Calculated properties

DD-PBE0 on HSE06 geometries gives a substitutional Fe impurity at the Ga site in monoclinic InGaZnO4 [P2/m, #10] (Ga and Zn ordered in rows, charge 0, spin 5/2, about Cs symmetry, nucleus: Zn with 4 O at 1.97 to 2.00 Å, 3.32 Å from the atom with the most spin, mean of 2 alike) (remark: the isotropic part lacks core polarization) an isotropic ⁶⁷Zn hyperfine coupling a of 1.08 MHz and an axial ⁶⁷Zn hyperfine coupling b (A∥ = a + 2b) of 0.23 MHz.

PBE0-D3(BJ)//ωB97X-D3(BJ) gives MoCl4⁻ formation through loss of neutral NH2 in DEA to gaseous MoCl4(NH2) (remark: not checked against measurements) a thermochemical threshold energy at 0 K of -0.58 eV.

HISS predicts that an O vacancy near the interface of nitrided SiO2 on the polar faces of 4H-SiC (0.9 Å into the amorphous SiO2 from interface 1, the Si face, (0001), of 4H-SiC against nitrided SiO2) (remark: one site in one model; the same calculation in HSE06 missed its lab check) has a transition level above valence band of 4H-SiC (+2/0) of 0.57 eV.

hybrid DFT (HSE06) predicts that a Si dangling bond (backed by two Si and one O) near the interface of Al2O3 on Si(001) (0.6 Å into the Si from interface 2, the lower (001) face of Si against Al2O3) (remark: one site in one model) has a net spin moment (charge state -1) of 0.00 μB, a length of the Si atom's shortest bond, to O (charge state -1) of 1.956 Å and an intrinsic atomic orbital (IAO) charge of the Si atom (charge state -1) of 0.13 e.

ωB97X-D3(BJ) gives gaseous Ge(NMe2)3⁻ (singlet, anion of: tris(dimethylamido)germanium) a Hirshfeld charge on the Ge atom of 0.10 e, a least positive Hirshfeld charge on one dimethylamido ligand of -0.37 e and a most positive Hirshfeld charge on one dimethylamido ligand of -0.35 e.

HISS predicts that an N vacancy close to the interface between SiO2 and the underlying Si3N4 (5.0 Å into the amorphous Si3N4 from interface 2, at a site bonded to 3 Si, Fermi level at the VBM of amorphous Si3N4, against N2 molecules) (remark: one site in one model; not checked against measurements) has a formation energy (charge +1) of 1.30 eV, a formation energy (charge 0) of 3.82 eV and a formation energy (charge -1) of 5.26 eV.

PBEsol on r2SCAN geometries gives a single Ni atom inserted into an amorphous SiN:H network with 20 at.% H (charge +2, Fermi level at mid-gap, mean over cells' lowest sites) (remark: not checked against measurements; the glass is a bond-switching model; the guest binds to a flaw of the glass in some cells) a solution energy (against bulk Ni) of 3.40 eV and a solution energy (against a free Ni atom) of -2.06 eV.

ωB97M-V//r2SCAN+rVV10 predicts that the reaction O-H* + HfCl4 → O-HfCl3* + HCl at a full inhibitor layer of hexanethiol (bound by HexSH + OH* → C6H13S* + H2O; 4.2 per nm²) on amorphous HfO2 with 6.7×10¹⁴ OH/cm² (1.19 nm² cell) (remark: not checked against measurements; from a constrained structure, not a true saddle; one patch of a glass that a learned potential made; the true top may be higher) has a transition-state energy (relative to the separated reactants) of 0.31 eV, an activation barrier (from the adsorbed state) of 1.31 eV and a shift of the transition-state energy by the inhibitor (inhibited less uninhibited surface, each at its best site) of 1.91 eV.